Simulation summary

We ran PBE+D3(BJ) on SnZrS2TeSe in No. 156 ((1+1) SL) and found that its cell volume per atom is 24.8 A^3/atom.
We ran GGA-PBEsol on HfGeO4 (hafnium germanate) in No. 65 and found that its electron band mass is 0.34 m_0.